First-principles data

## Ti2AlC in P63/mmc, He migration by the interstitial mechanism, at the highest saddle for diffusion in three dimensions, He next to 2 Ti and 2 C
r2SCAN results
vibrational energy ħω of He in the fixed host (lower of two modes across the path): 120 meV
vibrational energy ħω of He in the fixed host (higher of two modes across the path): 140 meV

## CH3OH* → CH2OH* + H* on acac-precovered Ru(0001) (2.5 acac/nm²), 1.59 nm² cell, acac: acetylacetonate
rev-vdW-DF2 results
remark: this method missed its lab check on clean surfaces' barriers; the barrier may be too high, as the path starts above the reactants' lowest state; the clean surface's cell may differ in width
energy of the transition state less that on the clean surface, both relative to the gas: 0.43 eV